First-principles data

interstitial H in non-crystalline In-Ga oxide of metal ratio In:Ga = 3:1, mean over samples by HISS (remark: a learned potential made the glass; the activation energy is too high, to judge by measurements) -> Em (long-range, from the deepest site), q = +1 1.36 eV
an O vacancy in amorphous In-Ga oxide (In:Ga = 1:5), 180-atom sample no. 6 by HISS (remark: a learned potential made the glass; not checked against measurements; corrected for the glass's own relaxation) -> Em (long-range, from the deepest site), q = +2 1.89 eV
interstitial H in amorphous In-Ga-Zn-O with an In:Ga:Zn atomic ratio of 5:1:6, 162-atom sample no. 6 by HSE06 (relaxed in HSE06) (remark: a learned potential made the glass; the activation energy is too high, to judge by measurements) -> Em (long-range, from the deepest site), q = +1 1.23 eV
O-site vacancy in 2:1 In:Zn amorphous oxide (cation atomic ratio), 168-atom sample no. 2 by HSE06 hybrid DFT (remark: a learned potential made the glass; not checked against measurements) -> Em (long-range, from the deepest site), q = +2 1.11 eV
interstitial H in amorphous In-Ga oxide (In:Ga = 2:1), 180-atom sample no. 4 by HSE06 hybrid DFT (remark: a learned potential made the glass; the activation energy is too high, to judge by measurements) -> Em (long-range, from the deepest site), q = +1 1.28 eV
interstitial H in amorphous In-Ga-Zn-O with an In:Ga:Zn atomic ratio of 3:1:1, 168-atom sample no. 7 by r2SCAN meta-GGA (remark: a learned potential made the glass; the activation energy is too high, to judge by measurements) -> Em (long-range, from the deepest site), q = +1 1.32 eV
an O vacancy in amorphous In-Ga-Zn oxide (In:Ga:Zn = 1:1:2), 162-atom sample no. 1 by HISS (remark: a learned potential made the glass; not checked against measurements; corrected for the glass's own relaxation) -> Em (long-range, from the deepest site), q = +2 1.57 eV
V_O in a-In-Ga-Zn-O (In:Ga:Zn = 1:4:1), 174-atom sample no. 6 by DD-PBE0 (remark: a learned potential made the glass; not checked against measurements; the highest saddle's energy is only estimated) -> Em (long-range, from the deepest site), q = +2 1.80 eV
a-InGaZnO4 containing one V_O (cooling rate = 3 K/ps), 168-atom sample no. 3 by DD-PBE0 (remark: a learned potential made the glass; not checked against measurements) -> Em (long-range, from the deepest site), q = +2 1.43 eV
interstitial H in non-crystalline In-Ga oxide of metal ratio In:Ga = 1:1, 180-atom sample no. 4 by DD-PBE0 (remark: a learned potential made the glass; the activation energy is too high, to judge by measurements) -> Em (long-range, from the deepest site), q = +1 1.53 eV
interstitial H in amorphous In-Ga-Zn-O with an In:Ga:Zn atomic ratio of 2:2:1, 168-atom sample no. 5 by r2SCAN meta-GGA (remark: a learned potential made the glass; the activation energy is too high, to judge by measurements) -> Em (long-range, from the deepest site), q = +1 1.33 eV
interstitial H in amorphous In-Ga-Zn oxide (In:Ga:Zn = 4:1:1), mean over samples by r2SCAN meta-GGA (remark: a learned potential made the glass; the activation energy is too high, to judge by measurements) -> Em (long-range, from the deepest site), q = +1 1.34 eV
interstitial H in non-crystalline In-Zn oxide of metal ratio In:Zn = 1:3, 153-atom sample no. 1 by HSE06 (relaxed in HSE06) (remark: a learned potential made the glass; the activation energy is too high, to judge by measurements) -> Em (long-range, from the deepest site), q = +1 1.23 eV
V_O in a-In-Ga-Zn-O (In:Ga:Zn = 2:1:3), mean over samples by HSE06 hybrid DFT (remark: a learned potential made the glass; not checked against measurements) -> Em (long-range, from the deepest site), q = +2 1.42 eV
interstitial H in amorphous In-Ga-Zn-O with an In:Ga:Zn atomic ratio of 4:2:3, mean over samples by HISS (remark: a learned potential made the glass; the activation energy is too high, to judge by measurements) -> Em (long-range, from the deepest site), q = +1 1.57 eV
interstitial H in amorphous In-Ga-Zn-O with an In:Ga:Zn atomic ratio of 2:1:2, 161-atom sample no. 1 by HSE06 (relaxed in HSE06) (remark: a learned potential made the glass; the activation energy is too high, to judge by measurements) -> Em (long-range, from the deepest site), q = +1 1.23 eV